First-principles data

## F at a subsurface interstitial site of the Al/Ni-terminated NiAl(110) surface, adsorbate density 5.7 F nm⁻² (4/cell), lowest-energy subsurface position of the weakest-bound atom for depths down to 2.15 Å, remaining adsorbates on the surface
rev-vdW-DF2 results
height of F above the clean surface's top atoms: -0.31 Å
distance from F to the nearest Al: 1.91 Å
distance from F to the nearest Ni: 2.09 Å
distance from F to the nearest F: 2.25 Å
distance from F to the nearest other F of the layer: 2.25 Å
Bader charge of F: -0.95 e

## a single Co adatom on Cu(100) with Pd in a quarter of its top layer
transition-state theory on RPBE with r2SCAN+rVV10's prefactor results
remark: not checked against measurements; the added element's arrangement is assumed
rate per path of hopping in the easiest direction (25 °C): 970 s⁻¹
rate per path of hopping in the easiest direction (100 °C): 82000 s⁻¹
rate per path of hopping in the easiest direction (250 °C): 1.3e+07 s⁻¹
rate per path of hopping in the easiest direction (400 °C): 2.1e+08 s⁻¹

## interstitial W atom in a-SiC:H with 42% H, q = +3 e, Fermi level in mid-gap, arithmetic mean over the global-minimum sites of the cells
PBEsol on r2SCAN geometries results
remark: not checked against measurements; the glass is a bond-switching model; charge or spin leaves the guest in some cells
solution energy (against bulk W): 7.76 eV
solution energy (against a free W atom): -1.39 eV

## substitutional Cl at the O site in a-InGaZnO with In:Ga:Zn = 2:1:1
HSE06 hybrid DFT results
remark: a learned potential made the glass; not checked against measurements; the sites that gave a value needn't be typical
standard deviation over sites of the Fermi level, counted upwards from the conduction band minimum, at which the ion takes two electrons and parts into a neutral O vacancy and a distant ion (charge +1): 0.27 eV

## β-Ga2O3 (C2/m), Br on O's site, charge +2, spin 1/2, on the O site with 3 Ga at a mean 1.91 Å, about C1 symmetry, nucleus: Ga with 6 O at 1.92 to 2.16 Å, 2.16 Å from the atom with the most spin
HSE06 hybrid DFT results
remark: this charge is never the stable one
quadrupole coupling eQVzz/h of ⁶⁹Ga: 23.2 MHz
field-gradient asymmetry η: 0.50
net spin on the atom (in its Voronoi cell): -0.001 electrons
net s spin on the atom (in its PAW sphere): -0.003 electrons
net p spin on the atom (in its PAW sphere): -0.002 electrons
net d spin on the atom (in its PAW sphere): 0.003 electrons

## SiO2/Si0.75Ge0.25(001) system with the in-plane lattice parameter fixed to that of Si, Si atom (bonded to 3 Si at 2.32 to 2.36 Å and 1 Ge at 2.41 Å; 3.8 Å from the defect's centre; 7.7 Å into the Si0.75Ge0.25 from the interface) at a Ge vacancy (charge -2; 7.7 Å into the Si0.75Ge0.25 from the interface) in a stack
PBEsol ΔSCF on HSE06 geometries results
remark: atoms' shifts narrowly missed their lab check; one small model of the interface; the alloy is an ordered stand-in; the frozen core made Si's shifts 12% too large in test molecules
core-level Si 2p binding-energy shift (relative to the same atom without the defect): -0.67 eV
initial-state part of the Si 2p shift (relative to the same atom without the defect): -0.65 eV
final-state (screening) part of the Si 2p shift (relative to the same atom without the defect): -0.02 eV

## N-decorated O vacancy near the interface of amorphous ZrO2 on amorphous SiO2, 1.2 Å deep in a-ZrO2, measured from interface 1
HISS results
remark: one site in one model; the defect moves or rebonds away from this site; includes a wider rearrangement of the stack; an unsure charge correction; the same calculation in HSE06 missed its lab check
transition level above valence band of amorphous ZrO2 (+5/+4): 2.20 eV
transition level above valence band of amorphous ZrO2 (+4/-1): 2.95 eV

## alpha-quartz SiO2 (P3221), Al on Si's site next to interstitial F, net spin 0 μB at charge 0 and 1 μB at charge -1
HISS results
remark: the same atoms are lower as another defect; a lower electronic state was found; such values missed their lab check
vertical emission energy if radiative (electron capture at charge 0): 0.60 eV
vertical photoionization energy (hole release from charge 0): 8.38 eV

## vacancy-compensated Sr-doped Pca2₁ Hf0.5Zr0.5O2, Sr on 3.12% of cation sites and vacancies on 1.56% of O sites, (001)-oriented film at -3% epitaxial strain, biaxial, one Zr16Hf15SrO63 special quasirandom structure, uniform switching in which polar layers become spacers and vice versa
DFT-LDA results
remark: the same calculation in r2SCAN+rVV10 missed its lab check; real films switch at far lower fields
intrinsic coercive field from the path's steepest slope (forward): 10.5 MV/cm
intrinsic coercive field from the path's steepest slope (backward): 8.9 MV/cm

## amorphous 3:2:1 indium-gallium-zinc oxide, O atom (bonded to 3 In and 1 Ga at 1.94 to 2.31 Å), quenched sample no. 4, free of defects
HSE06 on r2SCAN geometries results
remark: such values missed their lab check; a learned potential made the glass; the sign means little, as η is near 1
quadrupole coupling C_Q of ¹⁷O: 1.62 MHz

## 3R-MoS2 (R3m), Er on Mo's site
r2SCAN+rVV10 with HSE06 band edges results
remark: a charge may not be stable; this method missed its lab check
lowest stable charge: -3 e

## HfZrO4 (Pc), Mg on Hf's site next to interstitial H, net spin 1 μB at charge 0 and 0 μB at charge -1, in a metastable form at charge -1
DD-r2SCAN results
remark: one charge is never the lowest (negative U); such values missed their lab check
effective phonon energy (charge 0, along the 0/-1 configuration coordinate): 33 meV
relaxation energy (charge -1, from the geometry of charge 0): 1.51 eV
Huang Rhys factor (charge -1, from the geometry of charge 0): 35
effective phonon energy (charge -1, along the 0/-1 configuration coordinate): 39 meV
emission width at 0 K (electron capture at charge 0): 0.60 eV

## TiSi (Pnma), free-standing 1.06 nm diameter [001] nanowire, 30 atoms per repeat, as Ti15Si15
r2SCAN meta-GGA results
remark: magnetic here, unlike the bulk, perhaps spuriously; another spin state competes
density of states at the Fermi level: 0.517 states/(eV atom)

## clean C54-TiSi2(001), surface Ti atom (bonded to 8 Si, and to S of the adsorbate; 0.1 Å below the adsorbate-free surface's top heavy atom) beside reacted SOCl2 (split into S (on Si and Ti), O (on Si and Ti) and 2 × Cl (on Ti)), adsorbate coverage of 0.64 per nm²
r2SCAN ΔSCF on r2SCAN+rVV10 geometries results
remark: its lab check passed, but had no case like this; the thin slab distorts; the surface is metastable, as it has a lower form; its calibration, in a metal, may not carry over; other products may be lower
core-level Ti 2p3/2 binding energy (from the Fermi level, calibrated to one measured line): 453.81 eV

## initially clean m-HfO2(-111) carrying 3.1 added HCl per nm², recoil ejection of HfCl from the surface, outward normal recoil of the entire HfCl group, E = 25.35 eV (5 Hf-O bonds to the substrate, Hf depth 2.47 Å from the topmost atom), 1.31 nm² lateral cell, 0 K, 1 trajectory, ejected fragment = kicked atoms + ligands carried along − any that split off
r2SCAN molecular dynamics results
kinetic energy of the departing fragment along the normal (at 277.3 fs): 1.52 eV
kinetic energy of the departing fragment along the normal (at 317.8 fs): 1.74 eV

## gaseous Sb(NHMe)3, name: tris(methylamido)antimony
binary-encounter-Bethe (BEB) theory on Hartree-Fock orbitals with an ωB97M-V threshold results
remark: not checked against measurements
total electron-impact ionization cross section at 70 eV: 19.8 Å²
total electron-impact ionization cross section at 100 eV: 19.2 Å²
total electron-impact ionization cross section at 200 eV: 15.2 Å²
total electron-impact ionization cross section at 500 eV: 8.85 Å²
total electron-impact ionization cross section at 1000 eV: 5.34 Å²

## As_Ga near the HfO2/GaAs(110) interface, 7.1 Å into GaAs from interface 2, lower (110) face of GaAs against HfO2, site bonded to 4 As
r2SCAN meta-GGA results
remark: one site in one model; one charge is only metastable; the same calculation in HSE06 missed its lab check
transition level above valence band of GaAs (0/-1): 1.34 eV
transition level above valence band of GaAs (0/-2): 1.25 eV
transition level above valence band of GaAs (-1/-2): 1.16 eV

## decomposition of surface-bound CH2CC(O)O to surface-bound CHCC(O)O and hydrogen adatom on Ir(100)
r2SCAN+rVV10//rev-vdW-DF2 results
remark: not checked against measurements
reaction energy (each species adsorbed separately): -0.21 eV

## surface reaction AlHI2* → AlHI* + I* over η2-CuAl(001) (Al/Cu termination, b < c < a setting)
r2SCAN+rVV10//rev-vdW-DF2 results
remark: the same calculation in rev-vdW-DF2 missed its lab check
activation barrier from the adsorbed reactant: 0.23 eV
energy of the transition state relative to the gas-phase reactant: -2.22 eV

## amorphous In-Ga mixed oxide with a molar In-to-Ga ratio of 1:2, O atom (bonded to 1 In and 2 Ga; 2.91 Å from the defect) at an O vacancy (charge 0; the missing O was bonded to 2 In and 1 Ga; nearest metals Ga at 1.4 Å, In at 2.1 Å, In at 2.5 Å, Ga at 2.9 Å and Ga at 3.3 Å)
LAK on r2SCAN geometries results
remark: such values missed their lab check; a learned potential made the glass
quadrupole coupling C_Q of ¹⁷O: 4.16 MHz

## gas-phase dissociation Fe(dmbd)(CO)3 → Fe(dmbd)(CO)2 + CO, dmbd: 2,3-dimethylbutadiene
PBE0-D3(BJ)//ωB97X-D3(BJ) results
remark: not checked against measurements; the double hybrid and the other functionals disagree; a ground state's spin is unsure
bond dissociation energy at 0 K: 1.83 eV

## amorphous In-Ga-Zn oxide (In:Ga:Zn = 2:1:3), In atom (bonded to 6 O; 3.54 Å from the defect) at an O vacancy (charge +2; the missing O was bonded to 3 In and 1 Zn; nearest metals Zn at 2.1 Å, In at 2.2 Å, In at 2.4 Å, In at 2.6 Å and In at 3.5 Å)
LAK on r2SCAN geometries results
remark: such values missed their lab check, which had only other elements; a learned potential made the glass; includes a lasting rearrangement of the glass
quadrupole coupling C_Q of ¹¹⁵In: -214 MHz

## hydrogen interstitial in a-SnO2, q = -1, d(H–Sn) = 1.83 Å, 2.06 Å, d_min(H···O) = 2.61 Å
r2SCAN meta-GGA results
remark: a learned potential made the glass; this method's wavenumbers just missed their lab check
highest harmonic wavenumber of H: 1462 cm-1
Bader charge of H: -0.44 e

## iPrOH adsorbed on bare rutile TiO2(110), non-dissociative adsorption, θ = 0.87 nm⁻²
r2SCAN+rVV10 results
net Bader charge on the adsorbate: 0.09 e
vacuum level shift on adsorption: -0.90 eV